Calculations on N at a Σ = 13 (510)[001] symmetric tilt GB in body-centred cubic Mo (one solute atom per 0.76 nm²) with RPBE (remark: the same calculation in r2SCAN missed its lab check) yield an impurity segregation energy at the preferred site with respect to an interstitial position in bulk Mo (negative = exothermic) of -1.79 eV.